Computed values

Calculations on CaMg2AsSb (11-20) [No. 156] (11.2 Å film) with DFT (LDA) (remark: doubtful: it includes the strain energy of another functional's geometry) yield a surface energy σ of 0.83 J/m2.
Calculations on BaAu3Si (100) [No. 107] (9.3 Å film) with DFT-PBEsol yield a surface energy σ of 0.80 J/m2.
With SevenNet-0 (machine-learned potential), we obtain for Fe8Co (100) [No. 139] (8.4 Å film) a surface energy σ of 1.93 J/m2.
With HSEsol, we obtain for Au3In2Sb (010) [No. 63] (3.7 Å film) (remark: doubtful: it includes the strain energy of another functional's geometry) a surface energy σ of 0.60 J/m2.
With DFT-PBEsol, we obtain for C40 titanium disilicide (0001) [No. 180] (6.5 Å film) a surface energy σ of 2.07 J/m2.
Calculations on FrPbCO3F (11-20) [No. 187] (10.8 Å film) with PET-MAD-S 1.6 (machine-learned potential) (remark: doubtful: the cells may differ in a second way, such as a distortion that only some of them made, so their differences needn't come from the stated change) yield a surface energy σ of 0.20 J/m2.
Calculations on PtCu4 (110) [No. 139] (3.9 Å film) with DFT-HSE06 (remark: doubtful: it includes the strain energy of another functional's geometry) yield a surface energy σ of 1.58 J/m2.
With DFT-PBEsol, we obtain for the (001) surface of SrIrSi [P213] (9.7 Å film) a surface energy σ of 1.04 J/m2.
Calculations on WTi2VC4 (010) [No. 12] (6.0 Å film) with DFT-r2SCAN yield a surface energy σ of 3.33 J/m2.
With DFT (LDA), we obtain for Cs2PdH2 (001) [No. 58] (8.1 Å film) (remark: doubtful: it includes the strain energy of another functional's geometry) a surface energy σ of 0.23 J/m2.
With DFT-r2SCAN, we obtain for YScFe2CGe2 (010) [No. 8] (9.6 Å film) (remark: doubtful) a surface energy σ of 1.84 J/m2.
Calculations on TiTa4Nb5 (101) [No. 123] (9.6 Å film) with r²SCAN+SOC (remark: doubtful: it includes the strain energy of another functional's geometry) yield a surface energy σ of 2.49 J/m2.